Calculated properties

am-InGaZnO$_{4}$, random atom, defect-free; LAK ΔSCF on r2SCAN geometries (remark: not checked against measurements; a learned potential made the glass); O 1s core-level shift (CLS) from the mean O 1s binding energy of the defect-free film, averaged over the 3 sites with 2 In and 2 Zn nearest neighbours: -0.39 eV; O 1s core-level shift (CLS) from the mean O 1s binding energy of the defect-free film, averaged over the 3 sites with 3 In and 1 Ga nearest neighbours: -0.01 eV; O 1s core-level shift (CLS) from the mean O 1s binding energy of the defect-free film, averaged over the 5 sites with 3 In and 1 Zn nearest neighbours: -0.13 eV; O 1s core-level shift (CLS) from the mean O 1s binding energy of the defect-free film, averaged over the 5 sites with 1 In and 2 Ga nearest neighbours: 0.33 eV; mean shift in O 1s core-electron binding energy (ΔCEBE) across the 3 sites whose first coordination shell is 1 In, 2 Ga and 1 Zn, measured from the O average in the defect-free film: 0.43 eV; mean shift in O 1s core-electron binding energy (ΔCEBE) across the 11 sites whose first coordination shell is 1 In, 1 Ga and 1 Zn, measured from the O average in the defect-free film: -0.21 eV